Simulation summary

* shandite In$_2$Co$_3$S$_2$: r²SCAN resistivity–mean free path product along the worst axis 401 ×10⁻¹⁶ Ω m²
* In$_5$Zr (#8): r²SCAN (remark: elastically unstable) calculated density 7.62 g/cm^3
* ScCoSr$_2$O$_6$ (#12): r2SCAN+U average atomic basin volume of strontium from Bader analysis 15.6 Å³, average atomic basin volume of cobalt from Bader analysis 6.3 Å³, average atomic basin volume of scandium from Bader analysis 7.9 Å³, average atomic basin volume of oxygen from Bader analysis 12.3 Å³
* Al$_3$IrNiCoZr$_3$ (#174): r²SCAN NN Ni–Al separation 2.44 Å, NN Zr–Co separation 2.69 Å, NN Ir–Al separation 2.70 Å